formula, system, theory, remark, minimum bond distance r_min(Pd–Pd) [angstrom], longest Pd–Pd bond length [angstrom], d(Pd–F_ads) [angstrom]
bare Pd(111), "surface Pd atom (bonded to 9 Pd, and to F of the adsorbate; level with the adsorbate-free surface's top heavy atom; one of 3 alike) beside reacted NF3 (split into F2N (on Pd) and F (on Pd)), coverage 0.95 per nm²", r²SCAN+rVV10, other products may be lower, 2.65, 2.88, 2.20